Simulation summary

compound & system & method & remark & result \\
\hline
Si-N bond-breaking reaction in wet etching of silicon nitride by aqueous HF plus H3O⁺ (cluster model SiH(OH)2-NHSiH3) & 3 further explicit waters, etchant at 1 mol/L, its parts already together, associative path & ωB97M-V/SMD//B3LYP-D4 & this method missed its lab check; the change with temperature is unreliable; ωB97M-V's Si-N barriers are far below those from measured etch rates & free energy of activation ΔG_act (80 °C, max. rise from reactants or any prior minimum) 35.0 kJ mol⁻¹; lg(k/s⁻¹) per bond from Eyring theory at 80 °C and c(preassociated etchant) = 1 mol/L 7.7 \\
B-O hydrolysis step in the dissolution of borosilicate glass by liquid water (cluster model BF2-OSi(OH)3) & 3 further explicit waters, in pure water, associative path & ωB97M-V/SMD//B3LYP-D4 & this method missed its lab check; the change with temperature is unreliable & free energy of activation ΔG_act (80 °C, max. rise from reactants or any prior minimum) 42.8 kJ mol⁻¹; log10 of the Eyring rate constant per bond (s⁻¹) in pure water at 80 °C 6.5; free energy of activation ΔG_act (160 °C, max. rise from reactants or any prior minimum) 42.0 kJ mol⁻¹; log10 of the Eyring rate constant per bond (s⁻¹) in pure water at 160 °C 7.9 \\